Crystal, Space group, Case, Method, Remark, Result
"initially bare Si(100), with buckled dimers (p(2×2)), then modified (added F: 16.9 per nm²)", -, "recoil ejection of SiF3 from the surface, kick along the outward normal to the group SiF3 as a whole, which has 1 Si-Si bond to the surface and whose Si lies 0.67 Å below the highest atom, 1.18 nm² cell at 0 K", PBEsol on r²SCAN geometries, the same calculation in r2SCAN missed its lab check on differences between elements' cohesive energies, ΔE for removal of neutral SiF3 to infinity (all atoms frozen) 2.88 eV
elementary step CH3N(CH)CH3* + * → CH3N(C)CH3* + H* on Ru(0001), -, -, optB88-vdW//rev-vdW-DF2, not checked against measurements, ΔrE for separately adsorbed species -0.58 eV
periclase (magnesium oxide), -, Co on the Mg site, r²SCAN with HSE06 band edges, less sure for a partly filled d or f shell; the host's gap may be too narrow; this method missed its lab check, charge-state transition level (+2/+1) referenced to the VBM 0.70 eV; charge-state transition level (+2/+1) under the CBM 5.84 eV; charge-state transition level (+1/0) referenced to the VBM 2.47 eV; charge-state transition level (+1/0) under the CBM 4.07 eV; charge-state transition level (0/-1) referenced to the VBM 4.84 eV; charge-state transition level (0/-1) under the CBM 1.70 eV
C, Fd-3m, "interstitial H, charge -1, no free-carrier scattering, 1e20 defects/cm³", PBEsol (partly with r²SCAN force constants) + T-matrix and Boltzmann transport, "the same calculation in r2SCAN missed its lab check on dopants that give free carriers; from a small supercell, whose images affect the defect strongly", lattice thermal conductivity κL at 300 K for a boundary mean free path of 20 nm 70.2 W/m-K; lattice thermal conductivity κL at 300 K for a boundary mean free path of 100 nm 221 W/m-K; lattice thermal conductivity κL at 300 K for a boundary mean free path of 1000 nm 559 W/m-K
scission of SiN(CH3)2* into N(CH3)2* and Si* on the (100) face of the δ phase of Ni2Si terminated by Ni (axes b < a < c), -, -, optB88-vdW//rev-vdW-DF2, not checked against measurements; the surface itself rearranges, ΔrE for separately adsorbed species 0.08 eV
tetragonal intermetallic Nb3Au2, I4/mmm, r2SCAN-relaxed structure, HSE06, -, average Fermi velocity 5.01 ×10⁵ m/s
"adsorbed NH3 on the NH-terminated TiN(111) surface, with NH groups occupying all of the next N positions", -, "not dissociated, surface concentration 1.08E14 cm-2", r²SCAN+rVV10, an idealized termination, "adsorbate charge state from Bader charge analysis (net charge, electron gain negative) -0.01 e; work function shift upon adsorption 0.09 eV"
zinc-blende GaAs, F-43m, "interstitial Cu, charge +1, no free-carrier scattering, 1e20 defects/cm³", r²SCAN + T-matrix and Boltzmann transport, "this method missed its lab check on dopants that give free carriers; the defect's scattering is probably a little low; rough, as an atom is too loosely held to be harmonic", mode-averaged phonon-defect scattering rate at ν = 0.5 THz 0.019 ns⁻¹; mode-averaged phonon-defect scattering rate at ν = 1 THz 18 ns⁻¹; mode-averaged phonon-defect scattering rate at ν = 1.5 THz 5.3 ns⁻¹; mode-averaged phonon-defect scattering rate at ν = 2 THz 40 ns⁻¹; mode-averaged phonon-defect scattering rate at ν = 3 THz 45 ns⁻¹; mode-averaged phonon-defect scattering rate at ν = 4 THz 31 ns⁻¹
corundum (alumina), -, "complex formed by C on the O site and an O vacancy, charge +2, atom: Al with 4 O at 1.80 to 2.09 Å and 1 C at 1.96 Å, 2.0 Å from the defect", r²SCAN, -, net Bader charge on Al in the ground state 2.44 e; change in Al Bader charge relative to the perfect crystal -0.07 e
a-InGaZnO4 (cooling rate 3 K/ps), -, "O atom (bonded to 2 In, 1 Ga and 1 Zn at 1.98 to 2.44 Å), melt-quench model no. 4, without defects", r²SCAN with semicore states, such values missed their lab check; a learned potential made the glass, ¹⁷O quadrupolar coupling constant C_Q 2.56 MHz
beta-silicon nitride, P6_3/m, "complex formed by Hf on the Si site and P on the Si site, charge -1, C1 but nearly Cs symmetry, local vibrational mode: the only one, mostly of atoms other than the defect's P, in a phonon gap", r²SCAN, "its lab check passed, but had no case like this; the structure may be metastable in r2SCAN", isotopic shift in harmonic frequency on replacing ¹⁴N with ¹⁵N at a site 1.70 Å from the defect's P -6.7 cm^-1
bare rutile SnO2(110), -, "ordered monolayer of the thiol C18H38S (R-SH → RS* + H*, R = octadecyl, H* on a surface anion), 3.11 molecules per square nanometre, with 2 in the computational cell", rev-vdW-DF2, this kind of calculation missed its lab check; sensitive to the slab's thickness, "monolayer thickness d between the uppermost atoms of the uncoated substrate and of the molecules, neglecting H 13.1 Å"
InAl7N8, Cm, "interstitial As, an ordered alloy", r²SCAN, -, "shortest As–N bond length, q = +3 1.89 Å; shortest As–N bond length, q = +1 1.74 Å; shortest As–N bond length, q = 0 1.80 Å; shortest As–N bond length, q = -1 1.87 Å"
cubic gallium antimonide (GaSb), F-43m, "tin on a gallium site at an antiphase domain boundary lying on (110), net charge +1, measured from its energy on the bulk site", r²SCAN (VASP), not checked against measurements, "site energy ΔE with a coordination shell of 1 Ga and 3 Sb, 1.0 Å from the central plane of the planar defect -0.184 eV; E_site at d = 3.3 Å from the fault center (next to 4 Sb) 0.015 eV; E_site at d = 5.4 Å from the fault center (next to 4 Sb) -0.004 eV"
hfac ligand loss on Rh(211) (RhO(hfac)* → RhO* + hfac*), -, hfac: hexafluoroacetylacetonate, RPBE//rev-vdW-DF2, this method puts whole depositions too far uphill, ΔrE for separately adsorbed species -0.01 eV
intermediate in the aqueous oxidation of the Si-Si bond of SiHF2-SiH3 (a cluster model of silicon) by H2O2, -, "3 further explicit waters, etchant at 1 mol/L, multistep oxidation; at this point: adduct", ωB97M-V/SMD//B3LYP-D4, -, WBI(Si–Si_leaving) 0.89; IAO atomic charge at the Si centre 1.31 e; IAO charge on the leaving Si 0.29 e; Si–O Wiberg index for the newly created bond 0.48
cubic intermetallic Au2HfAl, Fm-3m, r2SCAN-relaxed structure, r²SCAN + Boltzmann transport with a constant mean free path, this method missed its lab check; the lattice has imaginary phonons at 295 K in one or more functionals, "295 K Hall concentration (unsigned, from the mean Hall coefficient) 1.71 ×10²² cm⁻³; μ_Hall/ℓ (T = 295 K, MFP ℓ in nm) 2.68 cm²/Vs"
"detachment of the CCHCHCHCHCH ring from Mo(cyclo[CCHCHCHCHCH])(C6H6)* on Mo(321), with the ring and Mo(C6H6) both remaining adsorbed", -, -, harmonic transition-state theory on rev-vdW-DF2, "this method missed its lab check on barriers; the barrier may be too low, as DFT didn't follow the whole path; the barrier may be far too high, as the path may not begin at the reactant's lowest pose", "200 °C forward rate constant, log10(k/s⁻¹) 5.9; 300 °C forward rate constant, log10(k/s⁻¹) 7.2; 400 °C forward rate constant, log10(k/s⁻¹) 8.1; log₁₀(k_−1/s⁻¹), reverse step, per site with θ = 1 for each reacting adsorbate, T = 300 °C 5.1"
"amorphous multicomponent oxide with In, Ga and Zn cations in a mole ratio of 2:2:1", -, "In atom (bonded to 6 O at 2.08 to 2.47 Å), melt-quench model no. 1, without defects", HSE06 on r²SCAN geometries, "such values missed their lab check, which had only other elements; a learned potential made the glass", ¹¹⁵In quadrupole coupling C_Q (eQV_zz/h) -189 MHz
gaseous ZrCl3(dmae), -, dmae: 2-dimethylaminoethoxo, PBE0-D3(BJ), -, dipole moment 6.98 D; HOMO level -8.40 eV; calculated H-L gap 6.67 eV; zero-point energy (ZPE) 393.5 kJ/mol; S°_298 487 J/(mol K); ω of the strongest IR band (harmonic) 1145 cm^-1
tetragonal perovskite lead titanate, -, "F on the O site, 1b site, CN = 1 (Ti), d_avg = 1.76 Å", HSE06, -, "shortest F–Ti bond length, q = +1 1.89 Å; Δr(F) from the lattice site, q = +1 0.19 Å; shortest F–Ti bond length, q = 0 2.02 Å; Δr(F) from the lattice site, q = 0 0.04 Å"
atomic hydrogen adsorbed on a freestanding buckled honeycomb monolayer of antimony, -, -, HSE06, not checked against measurements, "defect formation energy in the neutral charge state, with the chemical potential set by H2 gas 1.13 eV"
the gas-phase dissociative electron attachment e⁻ + IrMeCl2 → IrMeCl⁻ (rearranged) + Cl, -, -, B2GP-PLYP-D3(BJ)//ωB97X-D3(BJ), not checked against measurements; a ground state's spin is unsure, thermochemical reaction threshold ΔE(0 K) 0.91 eV
methyl-terminated OSG (SiCOH) with Me/Si = 1.0 (Si22C22O33H66 cell), -, "one CH4 molecule, at rest in the lowest-energy site of one cell, centered 2.81 Å from the nearest atom of the pristine glass, shortest H–H contact 2.43 Å", r²SCAN+rVV10, the glass is a bond-switching model, 7th highest harmonic eigenfrequency of the guest with the glass immobilised 1320 cm^-1; 8th highest harmonic eigenfrequency of the guest with the glass immobilised 1310 cm^-1; 9th highest harmonic eigenfrequency of the guest with the glass immobilised 1300 cm^-1; 10th highest harmonic eigenfrequency of the guest with the glass immobilised 200 cm^-1; 11th highest harmonic eigenfrequency of the guest with the glass immobilised 160 cm^-1; 12th highest harmonic eigenfrequency of the guest with the glass immobilised 120 cm^-1